Simulation summary

Au1 Li1 Se1 [Cmcm] by HSE → calculated direct band gap 2.87 eV, mass density 6.74 g/cm3, E_hull (compound itself excluded from the hull) 38 meV atom⁻¹